DFT results

With DFT (LDA), we obtain for a sheet of Cr2Si2Te5S (remark: doubtful: it includes the strain energy of another functional's geometry) an enthalpy of formation of -0.13 eV atom⁻¹. With WC, we obtain for a neutral bismuth vacancy in half-Heusler LiMgBi (24-atom cell) (remark: doubtful) a net μ<sub>spin</sub> per cell of 0.060 μ_B and a maximum local spin moment of 0.008 μ_B. Calculations on wurtzite MgSe (11-20) (4.2 Å film) with PBEsol+D3 (remark: doubtful: it includes the strain energy of another functional's geometry) yield a surface energy per unit area of 0.56 J m⁻². Calculations on a sheet of 1T-PtSe<sub>2</sub> (1 layer) with DFT-PBE yield an electron affinity (EA) of 4.16 eV. With DFT-PBEsol, we obtain for tin on the indium site in InAlO<sub>3</sub> (space group R32, no. 155) (1 in 8) an a-axis length of 5.209 Å, a c-axis length of 13.63 Å, an average bond length at the dopant site (6 nearest neighbors) of 2.129 Å and a ΔV/V (per-atom volumes) of 0.847 %. Calculations on Al substituting for Cd in CdSiCTe (space group R3m) (1 in 7) with DFT (LDA) (remark: doubtful: it includes the strain energy of another functional's geometry) yield a ΔE<sub>sub</sub> of -2.04 eV. Calculations on Ni<sub>2</sub>GaAs (space group Pmc2<sub>1</sub>, no. 26) with DFT-PBEsol yield a mean density of states in a window of roughly ±0.2 eV centred on E<sub>F</sub> of 0.380 states/eV per atom. With DFT-PBEsol, we obtain for a neutral rubidium vacancy (next to 6 S) in Rb<sub>3</sub>InS<sub>3</sub> (space group C2/m, no. 12) (28-atom cell) a mean outward relaxation of the nearest neighbours around the defect of 0.171 Å and a displacement d<sub>max</sub> of the most displaced host atom of 0.474 Å. With PET-OMat-S+D3(BJ) (machine-learned potential), we obtain for a sheet of β-GaS (space group P63/mmc) (1 layer) a cleaving energy of 0.29 J m⁻². With DFT-PBEsol, we obtain for AgCuCl2 (space group P3m1) a theoretical lowest direct bandgap of 0.229 eV. Calculations on Sc2GaAlN4 (space group Cm) with SevenNet-l3i5 (machine-learned potential) yield a bulk modulus K of 202 GPa. Calculations on the (001) surface of HfTiSi4 (space group C2/m) (12.8 Å film) with DFT-PBEsol yield a surface energy per unit area of 1.72 J m⁻². Calculations on the (11-20) surface of Ga4AlP5 (space group R3m) (3.9 Å film) with PET-OMAD-S (machine-learned potential) yield a surface energy per unit area of 0.75 J m⁻². Calculations on TiNb<sub>2</sub>MnP<sub>2</sub> (space group Pmn2<sub>1</sub>, no. 31) with MACE-MPA-0 (machine-learned potential) yield an enthalpy of formation of -0.90 eV atom⁻¹. With RPBE, we obtain for Pt2GeSi (space group Pmma) a mean density of states in a window of roughly ±0.2 eV centred on E<sub>F</sub> of 0.182 states/eV per atom. Calculations on BaSeS (space group Cc, no. 9) with hybrid DFT (HSE06) yield a theoretical electronic band gap of 2.07 eV. With GFN1-xTB (tight binding), we obtain for NbW<sub>3</sub>Se<sub>7</sub>S (space group Pm, no. 6) (remark: doubtful: it relaxed to a cell whose proportions differ from the given one's by over 8%) a mean density of states in a window of roughly ±0.4 eV centred on E<sub>F</sub> of 0.407 states/eV per atom and an E<sub>mix</sub> (ref. NbW<sub>3</sub>Se<sub>8</sub> and NbW<sub>3</sub>S<sub>8</sub>, both Pm) of -10.20 meV/atom. Calculations on In4AlGaSe3S3 (space group Cm) with DFT (LDA) (remark: doubtful: it includes the strain energy of another functional's geometry) yield an enthalpy of formation of -0.57 eV atom⁻¹. With DFT (LDA), we obtain for TiInO<sub>3</sub> (space group R3c, no. 161) (remark: doubtful: it includes the strain energy of another functional's geometry) an enthalpy of formation of -2.57 eV atom⁻¹. Calculations on α-PbO2-type GeO<sub>2</sub> (100) (4.3 Å film) with HSE06@PBE yield an E<sub>vac</sub> − E<sub>VBM</sub> of 9.53 eV. With DFT (LDA), we obtain for the (010) surface of NbW2 (space group Fmmm) (6.8 Å film) (remark: doubtful: it includes the strain energy of another functional's geometry) a surface energy per unit area of 3.46 J m⁻². With DFT (r2SCAN), we obtain for BaBiO<sub>2</sub>Cl (100) (space group Cmcm, no. 63) (8.7 Å film) an electron affinity (EA) of 2.70 eV. With DFT-PBEsol, we obtain for Hg<sub>4</sub>S<sub>2</sub>TeSe (space group Pm, no. 6) a maximum phonon frequency at Γ (simulation cell) of 266.6 cm-1 and an E<sub>mix</sub> (ref. Hg<sub>2</sub>SSe and Hg<sub>2</sub>STe, both Pmn21) of 3.883 meV/atom. With PET-OMat-S+D3(BJ) (machine-learned potential), we obtain for In<sub>2</sub>PAs (space group I-42d, no. 122) an atomic volume of 27.0 Å³ per atom.